Simulation summary

With r2SCAN+rVV10, we obtain for Pd adatom on free-standing 1L 1H-WSe₂ with a WSe6 nanopore (one W and all six Se bonded to it absent) (transition-state structure for through-plane migration across the sheet) an atom-to-midplane distance of the sheet of 0.34 Å, a Pd Bader charge of -0.35 e, a Pd magnetic moment (Hirshfeld) of 0.01 μ_B, a total spin moment M_tot of 0 μ_B, a nearest-neighbor Pd–W distance of 2.73 Å and a ΔE_def(sheet) of 0.26 eV.
With transition-state theory on optB88-vdW//r2SCAN+rVV10, we obtain for the reaction O-H* + BuCCH → O-(BuCCH·H)* (BuCCH = 1-hexyne) on amorphous Al₂O₃ with 7.2 OH per 100 Å² of surface (1.11 nm² surface unit cell, gas-phase pressure of 10 Pa) (remark: r2SCAN+rVV10 missed its lab check on sticking probabilities; includes a surface proton's move; one patch of a glass that a learned potential made; other bonds change too; the product can fall back, so it assumes a further step that takes 1 s; the slab has a lower form) a base-10 logarithm of the per-site net rate in s⁻¹ at 150 °C, assuming no competing reactions of -7.6, a base-10 logarithm of the per-site net rate in s⁻¹ at 250 °C, assuming no competing reactions of -8.3, a base-10 logarithm of the per-site net rate in s⁻¹ at 350 °C, assuming no competing reactions of -9.4 and a base-10 logarithm of the per-site net rate in s⁻¹ at 450 °C, assuming no competing reactions of -10.2.
With RPBE on r2SCAN+rVV10 geometries, we obtain for Ru single atom on pristine 1T-phase PtSe₂ monolayer, free-standing (remark: not checked against measurements; may not be converged; a trap on the path costs more to leave) a penetration barrier through the sheet from the landing site of 0.42 eV.
Calculations on interstitial Ta in cubic BAs (F-43m) with HSE06 hybrid DFT (remark: a lower state may be missing; spin-orbit coupling matters here, and is left out; less sure for a partly filled d or f shell; a charge may not be stable; this method missed its lab check) yield a (2+/+) level relative to the valence band maximum of 0.07 eV and a (2+/+) level's depth below the conduction band minimum of 1.76 eV.